Calculated properties

α-quartz SiO₂(101̄0) with a vicinal silanol density of 7.6 nm⁻², etch step (*O)3Si(OH) + HF(g) + NH3(g) → (*O)2SiF(OH) + *OH + NH3(g) (HF breaking the Si-O back bond, with NH3 as the proton's relay), 1.31 nm² cell by transition-state theory on HSE06-D3(BJ)//r2SCAN+rVV10 with a ωB97M-V cluster correction (remark: r2SCAN+rVV10 missed its lab check on barriers; a higher saddle may lie on the way; a proton is already shared or passed in the adsorbed state; the products lie above the transition state) → log10 of the rate constant of crossing the barrier in s⁻¹ (from the adsorbed state, 25 °C) -17.5, log10 of the rate constant of crossing the barrier in s⁻¹ (from the adsorbed state, 250 °C) -4.3, log10 of the rate constant of crossing the barrier in s⁻¹ (from the adsorbed state, 600 °C) 2.7